{"compound": "4H-SiC", "space_group": "P63mc", "system": "Cl on C's site next to vanadium (V, which isn't a vacancy) on Si's site, 4H polytype, charge -1, Cs symmetry, atom: the defect's Cl, with 3 Si and 1 V as neighbours", "method": "r2SCAN meta-GGA", "single-atom (Einstein) wavenumber (stiffest axis, with all other atoms held) [cm-1]": 309, "single-atom (Einstein) wavenumber (middle axis, with all other atoms held) [cm-1]": 300, "single-atom (Einstein) wavenumber (softest axis, with all other atoms held) [cm-1]": 253}